r²SCAN predicts that Sc₈PTe₄S₃ (space group R3̄m) has a formation energy from the elements of -1.68 eV atom⁻¹.

r²SCAN gives ordered LaCoSn₀.₅Si₀.₅ (space group P4mm) a formation energy from the elements of -0.52 eV atom⁻¹.

r²SCAN predicts that ScHfCuZn (space group F4̄3m) has a formation energy from the elements of -0.20 eV atom⁻¹.

r²SCAN gives SrAu5In (space group I-4m2) a formation energy from the elements of -0.49 eV atom⁻¹.

r²SCAN gives SrNiRuGa₂ (space group I4̄m2) a formation energy from the elements of -0.39 eV atom⁻¹.

r²SCAN gives CaRh₂Sn₂ (space group P4/nmm) a formation energy from the elements of -0.66 eV atom⁻¹.

r²SCAN predicts that Ti4Pd2Zn5 (space group P2/m) has a formation energy from the elements of -0.32 eV atom⁻¹.

r²SCAN predicts that Ag₂Au₈In₃ (space group C2/m) has a formation energy from the elements of -0.09 eV atom⁻¹.

r²SCAN gives Fe2Ni (space group Cmcm) a formation energy from the elements of -0.04 eV atom⁻¹.

r²SCAN predicts that K₂Ca₄Si₈O₂₁ (space group P1̄) has a formation energy from the elements of -3.11 eV atom⁻¹.

r2SCAN+rVV10 gives YBi₂S₄Cl (space group C2/m) a formation energy from the elements of -1.20 eV atom⁻¹.

r2SCAN+U predicts that Na₂CuFeF₇ (space group Cc) has a formation energy from the elements of -2.58 eV atom⁻¹.

r2SCAN+rVV10 gives ordered Mg₀.₂Hg₀.₈S (space group I4̄m2) a formation energy from the elements of -0.48 eV atom⁻¹.

r2SCAN+U gives TlRa₂LaCu₂O₇ (space group Pmm2) a formation energy from the elements of -2.04 eV atom⁻¹.

r²SCAN gives Sc₃IrGa₂ (space group P4/mmm) a formation energy from the elements of -0.81 eV atom⁻¹.

r²SCAN gives CmTeF (space group P4/nmm) a formation energy from the elements of -2.72 eV atom⁻¹.

r²SCAN predicts that SrPd₂Zn₂ (space group I4/mmm) has a formation energy from the elements of -0.59 eV atom⁻¹.

r²SCAN gives Ca3Ni4Si4 (space group Immm) a formation energy from the elements of -0.58 eV atom⁻¹.

r²SCAN gives Sr2PdSi (space group Amm2) a formation energy from the elements of -0.60 eV atom⁻¹.

r²SCAN predicts that CaHf₂N₃ (space group Immm) has a formation energy from the elements of -1.66 eV atom⁻¹.

r²SCAN predicts that PdAg₂Au₉ (space group P4/mmm) has a formation energy from the elements of -0.07 eV atom⁻¹.

r²SCAN predicts that Lu₂Sc₃S₆ (space group C2/m) has a formation energy from the elements of -2.23 eV atom⁻¹.

r²SCAN gives NiIr₃ (space group R3̄m) a formation energy from the elements of 0.02 eV atom⁻¹.

r2SCAN+U predicts that BaMoOF₄ (space group Pbcm) has a formation energy from the elements of -3.27 eV atom⁻¹.

r²SCAN gives CuInZrSe₃ (space group P2₁/m) a formation energy from the elements of -0.95 eV atom⁻¹.

r2SCAN+rVV10 gives PdAu₂F₆ (space group P1̄) a formation energy from the elements of -1.14 eV atom⁻¹.

r²SCAN predicts that Li2CuP4O12 (space group P-1) has a formation energy from the elements of -2.23 eV atom⁻¹.

r²SCAN predicts that Y6ON5 (space group C2/m) has a formation energy from the elements of -2.21 eV atom⁻¹.

r²SCAN predicts that Na₂YTiS₄ (space group P2/m) has a formation energy from the elements of -1.83 eV atom⁻¹.

r2SCAN+rVV10 gives KLiIBr (space group P3m1) a formation energy from the elements of -1.64 eV atom⁻¹.

r²SCAN predicts that Sr₂AuO₃ (space group Immm) has a formation energy from the elements of -2.08 eV atom⁻¹.

r²SCAN gives Y₆MgIn₃ (space group P2₁/m) a formation energy from the elements of -0.40 eV atom⁻¹.